Computed values

Compound & Space group & System & Functional & Remark & Result \\
\hline
In$_{6}$WO$_{12}$ & R-3, No. 148 & - & r²SCAN & - & shear modulus 70 GPa; Young's modulus 184 GPa \\
Tc$_{2}$Fe$_{3}$Al$_{4}$ & P-3m1, No. 164 & (0001) facet & r²SCAN & - & surface energy 2.01 J/m2 \\
Ba2Y2O5 & C2/m & interstitial H & derived from HSE06, and from the study of a defect (r2SCAN, against HSE06's band edges) & - & formation energy of H⁺ at hydrogen's donor level 1.33 eV \\
ZnTe & P6422 & Sb on Te's site & the study of a defect (r2SCAN+rVV10, against HSE06's band edges) & - & defect's formation energy in mid-gap, under the growth that favours it 0.26 eV \\
Ba$_{8}$Ag$_{7}$CuTe$_{8}$F$_{8}$ & I-4m2, No. 119 & (102) facet & r2SCAN+rVV10 & - & surface energy 0.52 J/m2 \\
Sn$_{3}$WO$_{6}$ & C2/c, No. 15 & - & r2SCAN+rVV10 & - & formation energy -1.80 eV/atom \\
CuCdGaS$_{3}$ & Cm, No. 8 & - & HSE & - & theoretical least direct gap 1.41 eV; density 4.51 g/cm³; energy above competing phases 29 meV/atom \\
Ge$_{2}$SiS$_{6}$ & Ibam, No. 72 & (103) facet & r²SCAN & perhaps lowered by a distortion & surface energy 0.31 J/m2 \\